{"formula": "bare W(110) vs. amorphous Si3N4, NH2 and NH densities 4.3 and 4.3 nm⁻²", "case": "initial uptake of tetrakis(dimethylamido)hafnium after the inhibitor (diethylamino)trimethylsilane (100 Pa; a full layer wherever it stays), precursor supplied at 10 Pa", "xc": "transition-state theory on optB88-vdW//r2SCAN+rVV10 (no better than guessing on published processes)", "remark": "r2SCAN+rVV10 missed its lab check on sticking probabilities; first steps on ideal surfaces, not a film's selectivity; one patch of a glass that a learned potential made; the slab has a lower form; this approach missed its lab check on selectivity; uptake on W(110) may be too high", "log10 of the uptake rate on W(110) over that on Si3N4 (150 °C)": -14.4, "log10 of the uptake rate on W(110) over that on Si3N4 (250 °C)": -12.0, "log10 of the uptake rate on W(110) over that on Si3N4 (350 °C)": -10.1}